DFT results

[DFT-PBEsol] rhombohedral BaAlGaB2O7 [R3]: onset of strong absorption (10 per μm) = 6.116 eV, reflectance at 589 nm = 6.340 %, refractive index at 589 nm = 1.673, extinction coefficient at 589 nm = 0.000, refractive index at 193 nm = 2.003, extinction coefficient at 193 nm = 0.333
[rev-vdW-DF2] tetragonal Pb2MoO5 (lead oxymolybdate) [I4mm]: onset of strong absorption (10 per μm) = 2.421 eV, reflectance at 589 nm = 22.59 %, refractive index at 589 nm = 2.812, extinction coefficient at 589 nm = 0.000, refractive index at 193 nm = 2.376, extinction coefficient at 193 nm = 1.661; vs observed: Pb2MoO5 (C2/m): refractive index 2.18 (single crystal, at 633 nm)